DFT results

Formula & Case & Theory & Remark & Activation barrier with respect to the separately adsorbed reactants [eV] \\
\hline
the reaction Ru(EtCp)(dmpd)* + O* → Ru(EtCp)* + CH3C(CH2)CHC(CH2)(CH3)O* on Ru(10-15) & dmpd: 2,4-dimethylpentadienyl & rev-vdW-DF2 & this method missed its lab check; the saddle is only one stage's, and another may be higher; a lower path, on which other bonds change too, may exist; the barrier may be far too high, as the path may not begin at the reactant's lowest pose; DFT didn't follow the whole path & 3.38 \\
CHCH$_2$CCCHCHC* + O* → CHCHCCCHCHC* + OH* step on the (211) surface of Ir & - & RPBE//rev-vdW-DF2 & - & 1.11 \\
the reaction MoH2* + H* → MoH* + H2* on Mo(110) & - & rev-vdW-DF2 & this method missed its lab check; only an estimate, as no saddle converged & 1.20 \\
CH$_3$C(CH)O* + O* → CH$_3$C(C)O* + OH* step on the (111) surface of Rh & - & RPBE//rev-vdW-DF2 & - & 1.65 \\